First-principles data

CaCoTi$_2$O$_6$ (space group P4$_2$/nmc)
functional: HSE06 hybrid DFT
remark: the magnetic order is undecided
magnetic moment per atom: 0.0 μ_B/atom

silicon sesquitelluride (Si$_2$Te$_3$) (space group C2), temperature: 600, bands: hse06, carriers: electrons, doping: 19
functional: AMSET without the carriers' screening of phonons (r²SCAN's bands fitted to HSE06's, with spin-orbit coupling)
AMSET electron drift mobility at T = 600 K: 44 cm²/(V s)
AMSET electron mobility along the second-best axis at 600 K: 37 cm²/(V s)
polar optical phonon (POP) fraction of intrinsic electron scattering at 600 K: 90 %
polar optical phonon scattering rate of electrons in the pure crystal at 600 K: 58.6 per ps
electron drift mobility μ computed using AMSET at a carrier density of 10¹⁹ cm⁻³ and 600 K: 30 cm²/(V s)
electrical conductivity σ calculated with AMSET for 10¹⁹ cm⁻³ electron doping at 600 K: 48 S/cm

Sc$_2$Ti$_5$Ge$_2$N$_{10}$ (space group P2/m)
functional: r²SCAN+rVV10
shear modulus μ: 117 GPa
Young's modulus (Y): 285 GPa

Hg$_3$FeS$_4$ (space group Pmm2)
functional: r2SCAN meta-GGA
average volume per atom: 24 A^3/atom

La$_4$BiPdSe$_3$ (space group R3m), (21-31) surface
functional: r²SCAN+rVV10
γ$_{surf}$: 0.8 J/m^2

Y$_4$As$_3$Se (space group Pm-3m)
functional: r2SCAN meta-GGA
shear modulus μ: 58 GPa
Young's modulus (Y): 141 GPa

ferroelectric lithium metaniobate
functional: r2SCAN meta-GGA
maximum thickness-extensional electromechanical coupling k_t²: 28.5 %
highest longitudinal piezoelectric charge constant: 42.5 pC/N
maximum longitudinal piezoelectric stress coefficient: 4.76 C/m2
max. clamped-film piezoelectric constant e31,f: 4.56 C/m2
maximum longitudinal piezoelectric voltage coefficient: 75.5 mV m/N
maximum energy harvesting figure of merit e$_{31}$,f²/ε: 48.4 GPa

MgTa$_2$O$_4$ (space group Pbcn)
functional: r2SCAN meta-GGA
B$_0$: 180 GPa

VMoC$_2$ (space group P6$_3$/mmc)
functional: r2SCAN meta-GGA
max. atomic moment: 0.63 μ_B
net magnetization: 0.00 T
abs(P(E$_F$)): 0.00 %
energy of the lowest non-ferromagnetic order relative to the ferromagnetic state: -13 meV per magnetic atom

cubic perovskite SrNbO$_3$ (space group Pm-3m)
functional: r2SCAN meta-GGA
magnetic moment per atom: 0.0 μ_B/atom

ordered Ga$_{0.2}$Al$_{0.8}$As (space group Cmc2$_1$)
functional: r²SCAN+rVV10
shear modulus μ: 44 GPa
Young's modulus (Y): 111 GPa

BiInSnGeTe$_6$ (space group P-3)
functional: HSE06 hybrid DFT
calculated E$_g$ (direct): 1.27 eV

NiCu$_3$Ga$_4$Al$_4$ (space group R3m)
functional: r²SCAN, for the best-conducting or the mean polarisation
ħω_p of the lowest plasmon (most conductive polarisation or polarisation average): 15.13 eV

Tl$_2$CaTe$_2$ (space group R-3m), temperature: 300
functional: Boltzmann equation in PET-MAD, on a structure that the potential relaxed and DFT didn't
isotropic average of the lattice thermal conductivity κ$_l$ at 300 K from MLP-based BTE calculations: 0.96 W/mK
phonon thermal conductivity in the direction of highest conductivity at 300 K from Boltzmann transport calculations with an ML potential: 1.13 W/mK
lattice thermal conductivity along the least conductive direction at 300 K (BTE, machine-learned potential): 0.61 W/mK
ratio of κ$_L$ along the most conductive direction to that along the least conductive at 300 K (Boltzmann transport, ML interatomic potential): 1.84
MLIP-BTE average κ$_{lat}$ at 300 K with no isotope scattering: 0.96 W/mK
mode-averaged relative phonon linewidth ⟨Γ/ω⟩ (MLFF + BTE, 300 K): 3.07 %

LiLuTi$_2$O$_6$ (space group Pnma)
functional: HSE06 hybrid DFT
calculated E$_g$ (direct): 4.64 eV

Ra$_2$HgSn (space group Fm-3m), temperature: 300
functional: r2SCAN meta-GGA
κ$_L$ along c at 300 K (r2SCAN-BTE): 0.43 W/mK

zircon scandium orthovanadate
functional: the Bethe-Salpeter equation (on r²SCAN's bands)
BSE binding energy of the lowest singlet exciton: 0.734 eV
energy spacing from the lowest singlet exciton (S$_1$) to the first nondark one: 324 meV
exciton singlet–triplet splitting: 360.3 meV

L12 TiPd$_3$
functional: r2SCAN meta-GGA
shear modulus μ: 93 GPa
Young's modulus (Y): 241 GPa

Cs$_3$KHf$_2$O$_6$ (space group Ama2)
functional: r2SCAN meta-GGA
shear modulus μ: 20 GPa
Young's modulus (Y): 52 GPa

Ge$_4$As$_2$Te$_7$ (space group R3m)
functional: r²SCAN+rVV10
magnetic moment per atom: 0.0 μ_B/atom

gadolinium sesquioxide (Gd$_2$O$_3$) (space group C2/m)
functional: HSE06 hybrid DFT
calculated E$_g$ (direct): 5.25 eV
calculated band gap in the presence of spin-orbit coupling: 5.24 eV
measured: Gd2O3 (bixbyite, Ia-3): band gap = 5.3 eV

Lu3ZrHgTl3 (space group R-3m)
functional: r2SCAN meta-GGA
average volume per atom: 24 A^3/atom

ScAlBr4Cl2 (space group C2)
functional: r²SCAN+rVV10
formation enthalpy: -1.8 eV per atom

K3Li2AlGe2S8 (space group P1), temperature: 300
functional: r2SCAN meta-GGA
κ$_L$ along c at 300 K (r2SCAN-BTE): 0.75 W/mK

Pb$_3$BiNiNb$_3$O$_{13}$ (space group P3$_1$)
functional: r2SCAN meta-GGA
formation enthalpy: -2.1 eV per atom

Li$_2$NiGeO$_4$ (space group C2/m), temperature: 300
functional: Boltzmann equation in the hybrid HSE06
average phonon linewidth-to-frequency ratio at 300 K from the Boltzmann transport equation with HSE06: 2.56 %
κ$_C$/(κ$_P$ + κ$_C$) at 300 K (phonon BTE, HSE06): 4.22 %

Ta$_2$Tl$_2$CS$_2$ (space group R-3m), wavelength: 633, thickness: 10
functional: r2SCAN meta-GGA
plasma energy (minimum over polarisation directions): 2.49 eV
principal plasma energy ratio ħω_p,mid/ħω_p,max: 1
reflectance at 633 nm: 60 %
plasmonic figure of merit −ε′/ε″ at 633 nm: 0.39
lightness in CIE L*a*b* colour space: 77
a*: 5

ScTi$_2$Ru$_3$ (space group P-3m1), (10-13) surface
functional: r2SCAN meta-GGA
γ$_{surf}$: 2.7 J/m^2

KNaCaCuO2 (space group I-4m2)
functional: r²SCAN, for the best-conducting or the mean polarisation
threshold energy for interband transitions to give ε″ = 1 (most conductive or averaged polarisation): 1.02 eV
ħω_p of the lowest plasmon (most conductive polarisation or polarisation average): 0.88 eV

CuMgPt2O6 (space group Cmmm), temperature: 300
functional: HSE06 hybrid DFT
fractional four-phonon scattering rate Γ$_4$/Γ$_{tot}$ of heat-carrying phonons at 300 K from the HSE06 Boltzmann transport equation (BTE): 11.3 %
Λ$_{50}$ at 300 K (phonon BTE, HSE06): 92.7 nm

YSb$_3$Se$_6$ (space group P2$_1$/c), gap: HSE06, wavelength: 1310, height: 262
functional: MPB, on r²SCAN with the gap of HSE06
min. pitch of two adjacent waveguides operating at 1310 nm: 928 nm

ScNb$_3$O$_6$ (space group P-62m)
functional: HSE06 hybrid DFT
calculated electronic band gap: 1.5 eV